With r2SCAN+rVV10, we obtain for a surface Rh atom (bonded to 9 Rh, and to Al of the adsorbate; level with the adsorbate-free surface's top heavy atom) beside intact adsorbed AlMe2Cl on bare Rh(111) (coverage 1.01 per nm²) (remark: partly dissociated, with a bond stretched by over 18%; at best metastable, as a reacted form is lower) a shortest bond length Rh-Rh of 2.63 Å, a longest bond length Rh-Rh of 2.79 Å and a bond length Rh-Al (to the adsorbate) of 2.46 Å.